When a (11-20) slab of indium tin antimonide InSnSb [P3m1, trigonal] (d_slab = 6.4 Å) is calculated with LDA, the work function φ is 4.17 eV.

We ran HSE06 on a (100) slab of ScAgGa intermetallic [Immm, orthorhombic] (d_slab = 4.5 Å) and found that its work function φ is 4.08 eV.

When a (100) slab of Zr2AuAg intermetallic [I4/mmm, tetragonal] (d_slab = 6.3 Å) is calculated with r2SCAN+SOC, the work function φ is 3.80 eV.

We ran LDA on an ultrathin sheet of VPtSe3Te [Pm, monoclinic] (number of layers: 1) (remark: doubtful) and found that its work function φ is 5.05 eV.

When a (001) slab of molybdenum vanadium oxide Mo2VO6 [P42/mnm, tetragonal] (d_slab = 8.3 Å) is calculated with BEEF-vdW (remark: doubtful: the cell's symmetry or starting geometry may have kept it from a lower structure), the work function φ is 4.85 eV.

When a (100) slab of Pt4CuAl3 intermetallic [Fmmm, orthorhombic] (d_slab = 7.9 Å) is calculated with PBEsol (remark: doubtful), the work function φ is 4.92 eV.

When a (100) slab of niobium nickel arsenide NbNiAs (thickness ≈ 9 Å, Sb substituted for the outermost As) is calculated with HSE06, the work function φ is 4.83 eV.

When an ultrathin sheet of ZrSnS2Se2 [C2/m, monoclinic] (layer count 2) is calculated with LDA (remark: doubtful), the work function φ is 6.39 eV.